[DFT-LDA] hafnia, (001)-oriented film, around 8 angstroms thick, outermost hafnium swapped out for vanadium: net magnetization = 0.1 Bohr magnetons per atom
[RPBE] Mn₃Sn (P6₃/mmc, #194), (0001)-oriented surface, 8.5 Å thick film: net magnetization = 1.7 Bohr magnetons per atom
[r2SCAN meta-GGA] Zr₃VN₄ (Cmmm, #65): net magnetization = 0.2 Bohr magnetons per atom
[LAK] Ti₃ZrCrN₅ (Cm, #8): net magnetization = 0.2 Bohr magnetons per atom